{"compound": "bare Mo(110) slab", "system": "surface Mo atom (bonded to H and 10 Mo; level with the adsorbate-free surface's top heavy atom; one of 2 alike) beside reacted PhSH (split into C6H5S (on Mo) and H (on Mo)), coverage = 0.89/nm2", "method": "r2SCAN on r2SCAN+rVV10 geometries", "remark": "other products may be lower", "Bader atomic charge q(Mo) in the electronic ground state [e]": 0.09, "Bader charge on Mo in the core-hole state, including the charge of the hole [e]": -0.35}